Computed values

harmonic transition-state theory on RPBE//rev-vdW-DF2 gives the reaction NHN* → N2* + H* on Ru(0001) a log₁₀ of the forward rate constant kf (s⁻¹) at 200 °C of 5.3, a log₁₀ of the forward rate constant kf (s⁻¹) at 300 °C of 6.8, a log₁₀ of the forward rate constant kf (s⁻¹) at 400 °C of 7.8 and a log10(k_rev/s⁻¹) at 300 °C, per site at unit coverages of -4.7.